Computed values

Q: What does r2SCAN ΔSCF give for the arsenic-beryllium pair (As_C–Be_C) in cubic diamond (C) (charge -1, atom: Be with 3 C at 1.61 Å and 1 As at 1.81 Å, part of the defect) (remark: such values missed their lab check, which had only other elements; one k-point can split like atoms by about 0.3 eV; functionals differ on Be's initial-state shifts)?
A: The initial-state part of the Be 1s shift (relative to Be on C's site at charge -2) is 1.87 eV and the final-state (screening) part of the Be 1s shift (relative to Be on C's site at charge -2) is -0.25 eV.

Q: What does rev-vdW-DF2 give for MoO2Br2(ads) → MoOBr2(ads) + O(ads) on Mo(321) at an Al precoverage of 5.4 nm⁻² (A = 1.11 nm²) (remark: this method missed its lab check on clean surfaces' barriers; it may split as it lands)?
A: The activation barrier from the adsorbed reactant is 0.38 eV.

Task: estimate the HSE06 hybrid DFT result for Al on Zr's site next to C on O's site in monoclinic ZrO2 in P21/c (in its lowest form at each charge) (remark: the supercell may bias an open shell's anisotropy; not checked against measurements).
Answer: change in formation energy at a hydrostatic volume change of -1.5% (charge +2, Fermi level at the valence band top) 18 meV, change in formation energy at a hydrostatic volume change of +1.5% (charge +2, Fermi level at the valence band top) -42 meV, change in formation energy at -2% biaxial strain in the (001) plane (charge +2, Fermi level at the valence band top) 32 meV, change in formation energy at +2% biaxial strain in the (001) plane (charge +2, Fermi level at the valence band top) -205 meV, change in formation energy at -1% strain under uniaxial stress along [100] (charge +2, Fermi level at the valence band top) 36 meV and change in formation energy at +1% strain under uniaxial stress along [100] (charge +2, Fermi level at the valence band top) -48 meV

Task: estimate the r2SCAN molecular dynamics result for one impact of a neutral 35 eV Ar atom on clean W(110) surface (at normal incidence, aiming point 0.1 Å from the center of the largest gap between surface atoms, line of incidence 1.57 and 1.73 Å from two surface W atoms, substrate at 0 K, depths relative to the highest substrate atom, positive into the substrate) (remark: one trajectory, not a mean).
Answer: distance from the projectile to its nearest atom (at 1 fs) 4.27 Å, distance from the projectile to its nearest atom (at 6 fs) 3.67 Å, distance from the projectile to its nearest atom (at 11 fs) 3.10 Å, distance from the projectile to its nearest atom (at 16.1 fs) 2.56 Å, distance from the projectile to its nearest atom (at 21.3 fs) 2.09 Å and distance from the projectile to its nearest atom (at 27.2 fs) 1.78 Å

Q: What does r2SCAN meta-GGA give for Si diffusion along the (10-12)[1-210] symmetric tilt grain boundary in hcp Ru (remark: this method missed its lab check)?
A: The migration barrier of the pair of substitutional Si and a vacancy on Ru sites (along [1-210]) is 2.22 eV, the migration barrier of the pair of substitutional Si and a vacancy on Ru sites (along [10-1-1]) is 2.79 eV and the migration barrier of the Si interstitial or interstitialcy (along [1-210]) is 0.82 eV.

Task: estimate the r2SCAN meta-GGA result for an In atom (bonded to 6 O; 3.86 Å from the defect) at an O vacancy (charge 0; the missing O was bonded to 3 In and 1 Zn; nearest metals Zn at 1.6 Å, In at 2.0 Å, In at 2.0 Å, In at 2.9 Å and In at 3.1 Å) in amorphous In-Zn oxide (In:Zn = 1:1) (remark: not checked against measurements; a learned potential made the glass; with the core hole its sign may differ).
Answer: initial-state In 1s binding-energy shift (relative to its element's mean in the defect-free film) 0.10 eV and initial-state In 1s binding-energy shift (relative to the same atom without the defect) -0.04 eV

Q: What does r2SCAN+rVV10//rev-vdW-DF2 give for H2 adsorbed on Ir(111) precovered with 2.5 hfac per nm² (1.61 nm² cell, hfac: hexafluoroacetylacetonate) (remark: the same calculation in rev-vdW-DF2 missed its lab check on clean surfaces; an adsorbed state may be short-lived; only a state on top of the layer, and a chemisorbed one may have been missed; it may split as it lands)?
A: The adsorption energy (negative if bound) is -0.04 eV.

Task: estimate the r2SCAN+rVV10 result for the etch step (*N)2(*NH)Si(CF3) + HF(g) + H2O(g) → (*N)2SiF(CF3) + *NH2 + H2O(g) (HF breaking the Si-N back bond (to *NH), with H2O as the proton's relay) on β-Si3N4(0001) with 6.0 NH2 and 6.0 NH per nm² (1.50 nm² cell) (remark: this method missed its lab check on barriers; a lower path may exist; the path runs on past a lower adduct).
Answer: transition-state energy (relative to the separated reactants) 0.79 eV and reverse barrier (from an intermediate) 1.29 eV

Task: estimate the r2SCAN meta-GGA result for an O atom (bonded to 2 In and 2 Zn; 2.87 Å from the defect) at an O vacancy holding one H (charge -1; as H on metal; the missing O was bonded to 2 In and 1 Zn; nearest metals In at 1.5 Å, In at 1.8 Å, Zn at 2.1 Å, Ga at 3.3 Å and Zn at 3.5 Å) in amorphous InGaZnO4 of low density (5.24 g/cm³) (remark: not checked against measurements; a learned potential made the glass; it may ionize in a larger cell; metals trap two of the electrons, and in HSE06 such forms are almost never as stable as charge +1; without the cell's charged background, about 0.2 eV higher per unit of positive charge; with the core hole its sign may differ).
Answer: initial-state O 1s binding-energy shift (relative to its element's mean in the defect-free film) -0.07 eV and initial-state O 1s binding-energy shift (relative to the same atom without the defect) 0.22 eV

Task: estimate the r2SCAN+rVV10 result for P_1 on clean InAs(110) (remark: not checked against measurements; one such structure, met by chance).
Answer: adsorption energy from the free atom, once it has entered or rearranged the surface -2.303 eV

Q: What does r2SCAN+rVV10 give for MgO(111) after fluorination, with 13.1 bridging F/nm², plus 6.6 HF/nm² adsorbed (cell area 0.92 nm²) (remark: a rebuilt layer, which a real surface needn't reach)?
A: The mean Bader charge before the modification (surface Mg bonded to 1 F of the added atoms) is 1.75 e, the mean Bader charge after the modification (surface Mg bonded to 1 F of the added atoms) is 1.75 e, the mean length of the intact back bonds to F, O before the modification (surface Mg bonded to 1 F of the added atoms) is 2.078 Å and the mean length of the intact back bonds to F, O after the modification (surface Mg bonded to 1 F of the added atoms) is 2.067 Å.

Task: estimate the PBEsol on r2SCAN geometries result for vacancy-mediated migration of cobalt in MoSi2 in I4/mmm (substituting for Mo, as a complex with a vacant Mo site) (remark: not checked against measurements; an upper bound; a lower path may be missing; activation energies built on it missed their lab check).
Answer: migration barrier (within the (001) plane) 5.98 eV, upper bound on the migration barrier (in all three dimensions) 6.42 eV and top of the highest hop in which the guest moves (above the lowest guest-vacancy pair) 3.45 eV